Compound  Symmetry  Case  Functional  Remark  Photon energy at which absorption reaches 1 per μm [eV]
Fe5O6  P21, #4  gap: own, wavelength: 589, thickness: 30  r²SCAN+U with independent particles and r²SCAN+U's gap, where absorption reaches 1 per μm  by direct transitions alone, 0.03 eV above the indirect gap  1.40
ordered KTe0.5Se0.5  P31m, #157  -  r²SCAN with independent particles and HSE06's gap, where absorption reaches 1 per μm  by direct transitions alone, 2.25 eV above the indirect gap  3.38
Ba2ZrO3(TeO3)  Cm, #8  -  r²SCAN with independent particles and HSE06's gap, where absorption reaches 1 per μm  by direct transitions alone, 0.30 eV above the indirect gap  3.33
GaAsHCl  P3m1, #156  -  r²SCAN with independent particles and HSE06's gap, where absorption reaches 1 per μm  -  2.23
Rb2KTe3  Pbam  -  r²SCAN+rVV10 with independent particles and HSE06's gap, where absorption reaches 1 per μm  by direct transitions alone, 0.45 eV above the indirect gap  1.34
ordered CsHg0.5Cd0.5F3  Fm-3m, #225  gap: HSE06, wavelength: 589, thickness: 500  r²SCAN with independent particles and HSE06's gap, where absorption reaches 1 per μm  1.73 eV above the gap  5.44
AlSb  F-43m  gap: HSE06, wavelength: 775, thickness: 500  r²SCAN with independent particles and HSE06's gap, where absorption reaches 1 per μm  by direct transitions alone, 0.98 eV above the indirect gap  2.68
Dy9S8F11  C2/m, #12  -  r²SCAN+rVV10 with independent particles and HSE06's gap, where absorption reaches 1 per μm  0.44 eV above the gap  2.63
KBeInSiS4  C2, #5  -  r²SCAN with independent particles and HSE06's gap, where absorption reaches 1 per μm  by direct transitions alone, 0.27 eV above the indirect gap  3.11
MgNb2O4  Pmma  -  r²SCAN+rVV10 with independent particles and HSE06's gap, where absorption reaches 1 per μm  by direct transitions alone, 0.14 eV above the indirect gap  2.15
Ba(IO3)2  C2/c, #15  gap: HSE06, wavelength: 589, thickness: 500  r²SCAN+rVV10 with independent particles and HSE06's gap, where absorption reaches 1 per μm  by direct transitions alone, 0.11 eV above the indirect gap  5.03
m-LaNbO4  -  -  r²SCAN with independent particles and HSE06's gap, where absorption reaches 1 per μm  by direct transitions alone, 0.09 eV above the indirect gap  5.46
Ba2CuWO6  I4/mmm, #139  -  r²SCAN+U with independent particles and r²SCAN+U's gap, where absorption reaches 1 per μm  by direct transitions alone, 0.15 eV above the indirect gap  2.21
Li2C2O4  P21/c, #14  gap: HSE06, wavelength: 589, thickness: 500  r²SCAN with independent particles and HSE06's gap, where absorption reaches 1 per μm  by direct transitions alone, 0.20 eV above the indirect gap  5.30
Sr2AuO3  C2/m  -  r²SCAN with independent particles and HSE06's gap, where absorption reaches 1 per μm  by direct transitions alone, 0.05 eV above the indirect gap  2.17
CsSbP2S6  P3, #143  -  an independent-particle absorption spectrum (r²SCAN+rVV10, shifted to HSE06's gap)  by direct transitions alone, 0.45 eV above the indirect gap  2.94